Calculated properties

PBEsol ΔSCF on r2SCAN+rVV10 geometries predicts that a C atom (in a molecule with no bond to the surface; bonded to H and 2 C; one of 5 alike) of intact adsorbed aniline on amorphous Si3N4 with NH2 and NH surface densities of 4.3 and 4.3 nm⁻², respectively (adsorbed at a surface density of 0.86 × 10¹⁴ per cm²) (remark: its lab check passed, but had no case like this; one small patch, and a learned potential made the glass; the surface is metastable, as it has a lower form) has a binding energy Eb of the carbon 1s level with respect to the vacuum level of the surface without adsorbates (calibrated to one measured line) of 288.64 eV.
RPBE//rev-vdW-DF2 predicts that the reaction Al(CH3CH(CH2)CH3)3Cl* + ZrCl3* → Al(CH3CH(CH2)CH3)2Cl* + Zr(CH3CH(CH2)CH3)Cl3* on Al-terminated D023-ZrAl3(110) (remark: this method puts whole depositions too far uphill) has a ΔE_rxn (species adsorbed separately) of -0.43 eV.